Simulation summary

Compound	Space group	System	Method	Remark	E_form [eV atom⁻¹]
ordered FeIn0.125Ga0.125Al0.75	Fmmm	-	PET-OMat-S (machine-learned potential)	-	-0.17
ordered Mg2TiSi0.5Ge0.5N4	Pm	-	AM05	doubtful: it includes the strain energy of another functional's geometry	-1.16
Pd2LuSi	Pnma	-	SevenNet-l3i5 (machine-learned potential)	-	-0.99
SiSbTe3	R-3	sheet, 1 layer	PET-MAD-S 1.6 (machine-learned potential)	doubtful: it includes the strain energy of another functional's geometry	-0.15